r2SCAN with spin-orbit coupling predicts that TaAs (tantalum arsenide) [I41md] has a mean spin-splitting energy ⟨ΔE⟩ at E_F (r²SCAN) of 180 meV.